At the diffusion Monte Carlo on cohesion (with LDA's fixed nodes) level, AlPS4 [I222] shows an atomisation energy per atom calculated with diffusion QMC of 3.83 eV per atom.
According to diffusion Monte Carlo on cohesion (with LDA's fixed nodes), P2S7 [#14] has an atomisation energy per atom calculated with diffusion QMC of 3.14 eV per atom.
At the diffusion Monte Carlo on cohesion (with LDA's fixed nodes) level, Be4CCaN2 [#123] shows an atomisation energy per atom calculated with diffusion QMC of 4.95 eV per atom.
According to diffusion Monte Carlo on cohesion (with LDA's fixed nodes), O8SSc2Se2Zr4 [#164] has an atomisation energy per atom calculated with diffusion QMC of 6.85 eV per atom.
At the diffusion Monte Carlo on cohesion (with LDA's fixed nodes) level, Be4C6K6O19 [#148] shows an atomisation energy per atom calculated with diffusion QMC of 5.41 eV per atom.
At the diffusion Monte Carlo on cohesion (with LDA's fixed nodes) level, strontium lead selenide (Sr3PbSe4) [#221] shows an atomisation energy per atom calculated with diffusion QMC of 4.24 eV per atom.
At the diffusion Monte Carlo on cohesion (with LDA's fixed nodes) level, Br2Ca2S [#164] shows an atomisation energy per atom calculated with diffusion QMC of 4.30 eV per atom.
According to diffusion Monte Carlo on cohesion (with LDA's fixed nodes), calcium aluminum arsenide (Ca3Al2As4) [#58] has an atomisation energy per atom calculated with diffusion QMC of 3.73 eV per atom.
According to diffusion Monte Carlo on cohesion (with LDA's fixed nodes), magnesium aluminum selenide (MgAl2Se4) [#6] has an atomisation energy per atom calculated with diffusion QMC of 3.80 eV per atom.
According to diffusion Monte Carlo on cohesion (with LDA's fixed nodes), AlAsO4 [P3121] has an atomisation energy per atom calculated with diffusion QMC of 5.20 eV per atom.
According to diffusion Monte Carlo on cohesion (with LDA's fixed nodes), lithium aluminum sulfide (Li5AlS4) [#62] has an atomisation energy per atom calculated with diffusion QMC of 3.83 eV per atom.
According to diffusion Monte Carlo on cohesion (with LDA's fixed nodes), N2SiSr [#14] has an atomisation energy per atom calculated with diffusion QMC of 5.39 eV per atom.
At the diffusion Monte Carlo on cohesion (with LDA's fixed nodes) level, Be3N2 [Ia-3] shows an atomisation energy per atom calculated with diffusion QMC of 5.14 eV per atom.
At the diffusion Monte Carlo on cohesion (with LDA's fixed nodes) level, BrF5 [#36] shows an atomisation energy per atom calculated with diffusion QMC of 1.71 eV per atom.
At the diffusion Monte Carlo on cohesion (with LDA's fixed nodes) level, Na3AlAs2 [Ibam] shows an atomisation energy per atom calculated with diffusion QMC of 2.73 eV per atom.
According to diffusion Monte Carlo on cohesion (with LDA's fixed nodes), lithium barium iodide (Li2BaI4) [#97] has an atomisation energy per atom calculated with diffusion QMC of 3.20 eV per atom.
According to diffusion Monte Carlo on cohesion (with LDA's fixed nodes), calcium zirconium silicide (Ca6ZrSi4) [#215] has an atomisation energy per atom calculated with diffusion QMC of 3.48 eV per atom.
At the diffusion Monte Carlo on cohesion (with LDA's fixed nodes) level, As2F4O3 [#15] shows an atomisation energy per atom calculated with diffusion QMC of 3.71 eV per atom.
According to diffusion Monte Carlo on cohesion (with LDA's fixed nodes), LiYTeSe [R3m] has an atomisation energy per atom calculated with diffusion QMC of 4.52 eV per atom.
At the diffusion Monte Carlo on cohesion (with LDA's fixed nodes) level, tetragonal SiS2 [I-42d] shows an atomisation energy per atom calculated with diffusion QMC of 4.28 eV per atom. As measured, SiS2 (Ibam) has a cohesive energy of 4.21 eV per atom (heats of formation).
According to diffusion Monte Carlo on cohesion (with LDA's fixed nodes), AlCNSi [#33] has an atomisation energy per atom calculated with diffusion QMC of 6.05 eV per atom.
At the diffusion Monte Carlo on cohesion (with LDA's fixed nodes) level, scandium carbide (Sc4C3) [#220] shows an atomisation energy per atom calculated with diffusion QMC of 5.99 eV per atom.
According to diffusion Monte Carlo on cohesion (with LDA's fixed nodes), magnesium beryllium hydride (MgBeH4) [#62] has an atomisation energy per atom calculated with diffusion QMC of 2.58 eV per atom.
At the diffusion Monte Carlo on cohesion (with LDA's fixed nodes) level, anticotunnite Cs2Se shows an atomisation energy per atom calculated with diffusion QMC of 2.72 eV per atom. Measurements on Cs2Se (phase not stated) find a cohesive energy of 2.85 eV per atom (heats of formation).
According to diffusion Monte Carlo on cohesion (with LDA's fixed nodes), Al2O5Si [#58] has an atomisation energy per atom calculated with diffusion QMC of 6.48 eV per atom.
According to diffusion Monte Carlo on cohesion (with LDA's fixed nodes), CuSbSeTe [#156] has an atomisation energy per atom calculated with diffusion QMC of 2.86 eV per atom.
According to diffusion Monte Carlo on cohesion (with LDA's fixed nodes), S2SeZr [#11] has an atomisation energy per atom calculated with diffusion QMC of 4.97 eV per atom.
According to diffusion Monte Carlo on cohesion (with LDA's fixed nodes), SiO2 [P3121] has an atomisation energy per atom calculated with diffusion QMC of 6.49 eV per atom. Measurements on it find a cohesive energy of 6.416 eV per atom (α-quartz, 298 K, atomisation enthalpy at 25 °C).
According to diffusion Monte Carlo on cohesion (with LDA's fixed nodes), I3Li6N [#225] has an atomisation energy per atom calculated with diffusion QMC of 2.87 eV per atom.
According to diffusion Monte Carlo on cohesion (with LDA's fixed nodes), cubic F6K2Si has an atomisation energy per atom calculated with diffusion QMC of 4.74 eV per atom.
At the diffusion Monte Carlo on cohesion (with LDA's fixed nodes) level, AsCa3P [#161] shows an atomisation energy per atom calculated with diffusion QMC of 3.56 eV per atom.
According to diffusion Monte Carlo on cohesion (with LDA's fixed nodes), orthorhombic BaSi2 has an atomisation energy per atom calculated with diffusion QMC of 4.13 eV per atom.